Calculated properties

Task: estimate the r²SCAN result for Cs2KYbF6 [Fm-3m].
Answer: occupation n_5p per Cs atom 5.9, barycentre of the filled part of the Cs 5p band referenced to the valence band edge Ev -6.79 eV, occupation n_3p per K atom 6.0, barycentre of the filled part of the K 3p band referenced to the valence band edge Ev -11.04 eV, occupation n_5d per Yb atom 1.1 and barycentre of the filled part of the Yb 5d band referenced to the valence band edge Ev -3.70 eV

Q: What does r²SCAN give for Zr12IrIn3 [P4/mmm]?
A: The occupation n_5p per In atom is 2.5 and the centroid of the occupied In 5p PDOS (EF = 0) is -2.27 eV.

Q: What does r²SCAN+rVV10 give for C3H8CaNO7P [P21]?
A: The occupation n_2p per N atom is 3.9, the barycentre of the filled part of the N 2p band referenced to the valence band edge Ev is -7.00 eV, the occupation n_1s per H atom is 0.5 and the barycentre of the filled part of the H 1s band referenced to the valence band edge Ev is -5.93 eV.

Task: estimate the r²SCAN+rVV10 result for Tl2Cd3Br8 [C2/m].
Answer: occupation n_6s per Tl atom 2.0, barycentre of the filled part of the Tl 6s band referenced to the valence band edge Ev -3.34 eV, occupation n_6p per Tl atom 0.8, occupation n_4d per Cd atom 10, barycentre of the filled part of the Cd 4d band referenced to the valence band edge Ev -7.43 eV and occupation n_4p per Br atom 5.6

Task: estimate the r²SCAN+rVV10 result for Ba2Pt3AuSb4 [P-4m2].
Answer: occupation n_5s per Sb atom 1.7, centroid of the occupied Sb 5s PDOS (EF = 0) -9.69 eV, occupation n_5p per Sb atom 3.7 and centroid of the occupied Sb 5p PDOS (EF = 0) -3.58 eV

Q: What does r²SCAN give for Ba2Cu3Si5 [Ibam]?
A: The occupation n_5p per Ba atom is 5.9, the centroid of the occupied Ba 5p PDOS (EF = 0) is -13.20 eV, the occupation n_3d per Cu atom is 9.7, the centroid of the occupied Cu 3d PDOS (EF = 0) is -3.46 eV, the occupation n_3p per Si atom is 3.2 and the centroid of the occupied Si 3p PDOS (EF = 0) is -3.28 eV.

Q: What does r²SCAN give for Ba3In2TeO9 [P-3m1]?
A: The occupation n_5p per Ba atom is 5.9, the barycentre of the filled part of the Ba 5p band referenced to the valence band edge Ev is -10.78 eV, the occupation n_5s per In atom is 0.5, the barycentre of the filled part of the In 5s band referenced to the valence band edge Ev is -5.43 eV, the occupation n_5p per In atom is 0.7 and the barycentre of the filled part of the In 5p band referenced to the valence band edge Ev is -3.67 eV.

Task: estimate the r²SCAN result for Cs4Mg3F10 [Cmce].
Answer: occupation n_5p per Cs atom 5.9, barycentre of the filled part of the Cs 5p band referenced to the valence band edge Ev -4.65 eV, occupation n_2p per F atom 5.8 and barycentre of the filled part of the F 2p band referenced to the valence band edge Ev -1.12 eV